Calculated properties

the gas-phase dissociative electron attachment e⁻ + In(NH2)3 → In(NH2)2 + NH2⁻; ωB97M-V//ωB97X-D3(BJ) (remark: not checked against measurements); thermochemical onset at 0 K: 2.40 eV
CF2O* → CF2* + O* on Ir(211); rev-vdW-DF2 (remark: not checked against measurements); energy of reaction with all species adsorbed separately: -0.56 eV
NiSi (Pnma), free-standing 0.6 nm diameter [010] nanowire, 8 atoms per repeat, as Ni4Si4, 300 K, current along the wire; RPBE on rescaled r2SCAN geometries (remark: not checked against measurements); Sharvin conductance: 3.87 G₀; Sharvin conductance per unit area: 1.02 ×10¹⁵ S/m²; ballistic G/A as a fraction of the bulk value: 1.81; σ/σ_bulk in the constant relaxation time approximation with τ = τ_bulk: 0.927
O vacancy in low-density a-InGaZnO4 (density 4.75 g/cm³); r²SCAN (remark: a learned potential made the glass; probably too shallow; leaves out levels buried in the valence band); site-to-site standard deviation of the filled Kohn-Sham defect level, q = 0: 0.34 eV
OH-terminated amorphous Al2O3 (7.2 OH nm⁻²), reaction O-H* + Ru(EtCp)2 → O-Ru(EtCp)* + EtCpH (Ru(EtCp)2 = bis(ethylcyclopentadienyl)ruthenium) at a full inhibitor layer of butylphosphonic acid (bound by BuPO3H2 + OH* → PC4H10O3* + H2O; 5.4 per nm²), less one molecule per cell,, 1.11 nm² cell, gas at 10 Pa; transition-state theory on HSE06-D3(BJ)//r2SCAN+rVV10 (remark: not checked against measurements; a structure isn't fully relaxed; from a constrained structure, not a true saddle; one patch of a glass that a learned potential made; the final products' energy is unknown; the reference layer relaxed to a lower form; the slab has a lower form; with estimated vibrations); log₁₀ of the net reaction rate per surface site (s⁻¹) at 150 °C, side reactions ignored: -70.8; log₁₀ of the net reaction rate per surface site (s⁻¹) at 250 °C, side reactions ignored: -57.7; log₁₀ of the net reaction rate per surface site (s⁻¹) at 350 °C, side reactions ignored: -48.9
Ru(0001) (clean surface), reaction RuO4 → RuO3* + O* at a full inhibitor layer of 3-hexyne (bound by hexyne → C6H9* + ½ H2; 3.2 per nm²), less one molecule per cell,, 1.57 nm² cell, gas at 10 Pa; transition-state theory on r2SCAN+rVV10 (remark: not checked against measurements; from a constrained structure, not a true saddle; other bonds change too; with estimated vibrations); log₁₀ of the net reaction rate per surface site (s⁻¹) at 150 °C, side reactions ignored: 4.3; log₁₀ of the net reaction rate per surface site (s⁻¹) at 250 °C, side reactions ignored: 4.3; log₁₀ of the net reaction rate per surface site (s⁻¹) at 350 °C, side reactions ignored: 4.2
SiO2 on Si(001) (model 2), interstitial H (charge 0; spin moment 1 μB; 0.1 Å into the Si from the interface; nearest its centre are H at 0.0 Å, Si at 1.5 Å and Si at 2.3 Å) in a stack; PBEsol on HSE06 geometries (remark: atoms' shifts narrowly missed their lab check; one small model of the interface); defect-induced Si 2p BE shift in the initial-state approximation (one atom, 1.5 Å from the defect center): -0.33 eV; defect-induced Si 2p BE shift in the initial-state approximation (one atom, 2.3 Å from the defect center): -0.10 eV; defect-induced O 1s XPS binding energy shift in the initial-state approximation for the one atom of the lower-valued of 2 types located 2.5 Å from the center of the defect: -0.04 eV; defect-induced O 1s XPS binding energy shift in the initial-state approximation for the one atom of the higher-valued of 2 types located 2.5 Å from the center of the defect: 0.05 eV; defect-induced O 1s BE shift in the initial-state approximation (one atom, 2.9 Å from the defect center): 0.04 eV; defect-induced Si 2p BE shift in the initial-state approximation (one atom, 2.9 Å from the defect center): -0.01 eV
the reaction SiH2OCH3* → SiHOCH3* + H* on Si-terminated TaSi2(10-12); harmonic transition-state theory on optB88-vdW//rev-vdW-DF2 (remark: the same calculation in rev-vdW-DF2 missed its lab check on barriers; the surface itself rearranges); log10 of the forward rate constant in s⁻¹ at 200 °C: 9.9; log10 of the forward rate constant in s⁻¹ at 300 °C: 10.5; log10 of the forward rate constant in s⁻¹ at 400 °C: 11.0; 300 °C reverse rate constant per site at unit coverages, log10(k/s⁻¹): 9.0